DFT results

HSE06 ΔSCF on r2SCAN geometries gives interstitial H next to interstitial O in HfZrO4 (Pc) (polar orthorhombic phase, Hf and Zr in alternate (001) planes, charge +1, on the O site with 2 Zr at 2.04 to 2.16 Å and 1 Hf at 2.13 Å, atom: O with 1 O at 1.45 Å, 2 Hf at 2.10 to 2.74 Å and 2 Zr at 2.18 to 2.75 Å, bonded to the defect's own O) (remark: such values missed their lab check) an oxygen 1s core-electron binding energy minus its value at the same site in the defect-free lattice of 2.78 eV and an O 1s core-level binding energy shift relative to the average over O sites in the perfect crystal of 2.54 eV.